Computed values

formula  space group  system  method  result
thortveitite-type Sc2Ge2O7  C2/m  -0.75% biaxial strain in the (100) plane  r2SCAN  strain energy 0.891 meV per atom; ⟨σ_∥⟩ (tension positive) -1.531 GPa
GaAlB₂N₄  Amm2  +0.8% (001) biaxial strain  r2SCAN  strain energy 1.429 meV per atom; ⟨σ_∥⟩ (tension positive) 3.840 GPa
Li₇TaO₆  R3  biaxially strained by -2.25% in the (112̄0) plane, cell otherwise fixed  r2SCAN+SOC  strain energy 7.617 meV per atom; ⟨σ_∥⟩ (tension positive) -6.230 GPa
Ta₇Mo  Cmmm  biaxially strained by -2.4% in the (010) plane, cell otherwise fixed  PET-OMat-S (machine-learned potential)  strain energy 27.76 meV per atom; ⟨σ_∥⟩ (tension positive) -10.95 GPa
Ti₃Pt₄  I4/mmm  uniaxial strain ε = +0.8% along [100]  MEAM (force field)  strain energy 0.128 meV per atom; uniaxial normal stress (compression negative) 0.326 GPa
Y₂In₂Se₅S  Cm  uniaxial strain ε = -1.5% along [001]  r2SCAN+D3(BJ)  strain energy 1.175 meV per atom; uniaxial normal stress (compression negative) -0.877 GPa
Ga₂Al₃As₅  Cm  uniaxial strain ε = -0.8% along [100]  SevenNet-0 (machine-learned potential)  strain energy 0.441 meV per atom; uniaxial normal stress (compression negative) -0.745 GPa
B₂NP  Pmn2₁  under +5.4% shear between [100] and [010]  r2SCAN  strain energy 16.59 meV per atom; shearing stress 11.28 GPa
BeO  P4₂/mnm  +1.5% (110) biaxial strain  r2SCAN  strain energy 4.903 meV per atom; ⟨σ_∥⟩ (tension positive) 7.213 GPa
BiTeF  P6₃mc  +2% (0001) biaxial strain  PBEsol  strain energy 4.730 meV per atom; ⟨σ_∥⟩ (tension positive) 1.385 GPa
vacancy-ordered double perovskite Rb2SnCl6  Fm-3m  +2% uniaxial strain along [001], other dimensions held  r2SCAN+D3(BJ)  strain energy 0.856 meV per atom; uniaxial normal stress (compression negative) 0.479 GPa
wolframite-type ScTaO4  P2/c  -2% uniaxial strain along [100]  r2SCAN  strain energy 2.407 meV per atom; uniaxial normal stress (compression negative) -3.241 GPa